DFT results

| formula | symmetry | functional | E_mix (ref. MgF2 and CaF2, both P42/mnm) [meV per atom] |
|---|---|---|---|
| Ca3MgF8 | Immm | PET-MAD-S 1.6+D3(BJ) (machine-learned potential) | 25.69 |